Computed values

* A-La2O3, Hf incorporated on the La sublattice paired with the O self-interstitial, charge 0, spin 1/2, about Cs symmetry, nucleus: La with 8 O at 2.38 to 2.97 Å, 2.97 Å from the atom with the most spin, mean of 2 alike: DFT-HSE06 (remark: this charge is never the stable one; the isotropic part lacks core polarization) isotropic ¹³⁹La hyperfine coupling a -18.9 MHz, axial ¹³⁹La hyperfine coupling b (A∥ = a + 2b) -1.34 MHz